amorphous SiO2 with 4.1 OH per nm², C atom (in C3H7ClSi; bonded to 2 H and 2 C) of the adsorbed product of the step O-H* + O-Si(nPr)Cl2* → (O)2Si(nPr)Cl* + HCl (earlier: Si(nPr)Cl3 binds at O-H and loses Cl as HCl), coverage 0.69 per nm² by r2SCAN ΔSCF on r2SCAN+rVV10 geometries (remark: not checked against measurements; one small patch, and a learned potential made the glass; the surface is metastable, as it has a lower form; the product may have lower forms) => core-level C 1s binding-energy shift (relative to C bonded to 2 H and 2 C in gaseous Si(nPr)Cl3) -0.53 eV, initial-state part of the C 1s shift (relative to C bonded to 2 H and 2 C in gaseous Si(nPr)Cl3) 0.05 eV, final-state (screening) part of the C 1s shift (relative to C bonded to 2 H and 2 C in gaseous Si(nPr)Cl3) -0.58 eV